Computed values

Formula & Symmetry & Case & Functional & Ionization energy [eV] \\
\hline
NaMgF$_{3}$(001) slab & Pnma, #62 & 10.7 Å thin film & HSE06@PBE & 9.81 \\
ordered Mg$_{0.25}$Zn$_{0.75}$O(11$\bar{2}$0) slab & P3m1, #156 & 4.9 Å thin film & PBEsol+D3(BJ) & 5.76 \\
AgCl & - & (001) thin film, ~11 Å thick, outermost Ag replaced by Li & vdW-DF-cx & 5.33 \\
orthorhombic MgSiN$_{2}$(100) slab & - & 13.2 Å thin film & PBE+D3 & 4.87 \\